DFT results

* triclinic Hf3Ta3BC5 [P1], N-on-C substitution (site 1 of 5), substituted fraction x = 1/15: DFT (PBE) density of states within about 0.4 eV of the Fermi energy 0.261 states/eV per atom
* orthorhombic MoPtNi [Imm2], neutral Pt-on-Ni antisite, 27 atoms/cell: r2SCAN meta-GGA density of states within about 0.4 eV of the Fermi energy 0.628 states/eV per atom
* trigonal Sn6C5Ge [P3m1], B-on-C substitution (site 5 of 5), substituted fraction x = 1/15: DFT-LDA density of states within about 0.4 eV of the Fermi energy 0.077 states/eV per atom
* hexagonal ReB2 [P63/mmc], Ti substituting for Re, 1 in 8: DFT (PBE) density of states within about 0.4 eV of the Fermi energy 0.230 states/eV per atom
* hexagonal CrMoCN [P-6m2]: r2SCAN meta-GGA density of states within about 0.4 eV of the Fermi energy 0.400 states/eV per atom
* triclinic Pt5S4Se6 [P1], neutral vacant Pt site (site 2 of 5), 30 atoms/cell: PBE+D3(BJ) density of states within about 0.4 eV of the Fermi energy 0.329 states/eV per atom
* TaTiSi2 [Cmmm], neutral Ti vacancy, 32-atom cell: DFT (PBE) density of states within about 0.4 eV of the Fermi energy 0.583 states/eV per atom
* orthorhombic chromium tetraboride [Pnnm], S-on-B substitution (4-fold site), doped with 6.25% sulfur: DFT (PBEsol) density of states within about 0.4 eV of the Fermi energy 0.270 states/eV per atom
* L12 NiPt3 [Pm-3m], Zn substituting for Pt, 8.33% Zn: DFT (PBEsol) density of states within about 0.4 eV of the Fermi energy 1.382 states/eV per atom, spin polarization near the Fermi level -25.18 %, highest spin moment of any atom 0.616 μ_B
* trigonal HfWCN [P31m]: DFT-LDA density of states within about 0.4 eV of the Fermi energy 0.370 states/eV per atom, enthalpy of mixing ΔH_mix from the P-6m2 end members HfWN2 and HfWC2 -81.17 meV atom⁻¹
* HgLi3 [Fm-3m]: r2SCAN meta-GGA density of states within about 0.4 eV of the Fermi energy 0.400 states/eV per atom
* BiCu [P63/mmc], neutral Bi vacancy, 32-atom cell: DFT (PBE) (remark: doubtful) density of states within about 0.4 eV of the Fermi energy 0.422 states/eV per atom
* CoNi3Si8 [Pm-3m], Mn substituting for Ni, 1 in 6: DFT (PBE) density of states within about 0.4 eV of the Fermi energy 0.248 states/eV per atom
* orthorhombic WTiSiGe [Pmm2], Mo-on-W substitution, substituted fraction x = 1/8: DFT (PBEsol) density of states within about 0.4 eV of the Fermi energy 0.469 states/eV per atom
* Hf3TaNb2C6 [P-3m1]: DFT (PBEsol) density of states within about 0.4 eV of the Fermi energy 0.298 states/eV per atom
* Ti2HfCN2 [Imm2], Sn substituting for Ti (site 1 of 2), 1 in 10: DFT (PBEsol) density of states within about 0.4 eV of the Fermi energy 0.335 states/eV per atom